Q: What does ωB97M-V/SMD//B3LYP-D4 give for the aqueous reaction in which a water molecule cleaves the B-O bond of B(OH)2-OSi(OH)3 (model cluster for borosilicate glass) (associative reaction in pure water with 3 more waters included explicitly) (remark: this method missed its lab check)?
A: The electronic energy of the post-reaction complex with respect to the separated reactants is -43.0 kJ/mol.

Task: estimate the ωB97M-V/SMD//B3LYP-D4 result for the wet-etch reaction in which liquid water breaks the Si-Si bond of silicon modeled as a SiH2(OH)-Si(OH)3 cluster (associative reaction in pure water with 3 more waters included explicitly) (remark: this method missed its lab check).
Answer: electronic energy of the post-reaction complex with respect to the separated reactants -172.3 kJ/mol

Q: What does ωB97M-V/SMD//B3LYP-D4 give for the breaking of the silicon–silicon bond in Si(GeH3)(SiH3)(OH)-SiH3 (a molecular model of SiGe) by the OH⁻ ion in water (1 M etchant, 3 more waters treated explicitly, associative channel) (remark: this method missed its lab check)?
A: The electronic energy of the post-reaction complex with respect to the separated reactants is -157.5 kJ/mol.

Q: What does ωB97M-V/SMD//B3LYP-D4 give for the reaction of HF with Si(OH)3–OSiH3 (model compound for SiO2) that cleaves the Si–O linkage in aqueous solution (1 further explicit water, etchant at 1 mol/L, associative path) (remark: this method missed its lab check)?
A: The electronic energy of the post-reaction complex with respect to the separated reactants is -40.8 kJ/mol.

Q: What does ωB97M-V/SMD//B3LYP-D4 give for the wet-etch step in which aqueous F⁻ breaks the Si-N bond of the SiCN cluster model Si(CH3)(NH2)2-NHSiH3 (1 M etchant, 3 more waters treated explicitly, associative channel) (remark: this method missed its lab check)?
A: The electronic energy of the post-reaction complex with respect to the separated reactants is -11.8 kJ/mol.

Task: estimate the ωB97M-V/SMD//B3LYP-D4 result for the aqueous Ge(SiH3)(OH)2-SiH3 + OH⁻ reaction (Ge–Si cleavage, SiGe cluster model) (1 M etchant, 3 more waters treated explicitly, associative channel) (remark: this method missed its lab check).
Answer: electronic energy of the post-reaction complex with respect to the separated reactants -78.6 kJ/mol

Q: What does ωB97M-V/SMD//B3LYP-D4 give for the aqueous cleavage of the Si-Si bond of Si(SiH3)(CH3)(OH)-SiH3 (a cluster model of silicon with carbon) by F⁻ (1 M etchant, 3 more waters treated explicitly, associative channel) (remark: this method missed its lab check)?
A: The electronic energy of the post-reaction complex with respect to the separated reactants is -124.9 kJ/mol.

Task: estimate the ωB97M-V/SMD//B3LYP-D4 result for OH⁻ attack in aqueous solution that breaks the Si–Si bond of SiH2-Si on a (100)-type edge of a ten-atom silicon cage passivated with hydrogen (1 M etchant, 3 more waters treated explicitly, associative channel) (remark: this method missed its lab check).
Answer: electronic energy of the post-reaction complex with respect to the separated reactants -105.2 kJ/mol

Task: estimate the ωB97M-V/SMD//B3LYP-D4 result for the aqueous cleavage of the Si-O bond of Si(OH)3-OH by two HF (3 further explicit waters, etchant at 1 mol/L, its parts already together, associative path) (remark: this method missed its lab check).
Answer: electronic energy of the post-reaction complex with respect to the separated reactants -65.8 kJ/mol

Task: estimate the ωB97M-V/SMD//B3LYP-D4 result for Si-H cleavage by OH⁻(aq) in Si(OH)3-H (1 M etchant, 3 more waters treated explicitly, associative channel) (remark: this method missed its lab check).
Answer: electronic energy of the post-reaction complex with respect to the separated reactants -136.8 kJ/mol

Task: estimate the ωB97M-V/SMD//B3LYP-D4 result for the breaking of the P-F bond on acid hydrolysis of the [PH(O)2-F]⁻ anion by H3O⁺ in water (1 M etchant, 3 more waters treated explicitly, associative channel) (remark: this method missed its lab check; probably too high, as the hydronium must stay beside the bond).
Answer: electronic energy of the post-reaction complex with respect to the separated reactants -55.7 kJ/mol

Q: What does ωB97M-V/SMD//B3LYP-D4 give for the aqueous cleavage of the B-O bond of B(OH)2-OSi(OH)3 (a cluster model of borosilicate glass) by HF with HCl (3 extra explicit H2O, [preassociated etchant] = 1 M, associative mechanism) (remark: this method missed its lab check)?
A: The electronic energy of the post-reaction complex with respect to the separated reactants is -60.5 kJ/mol.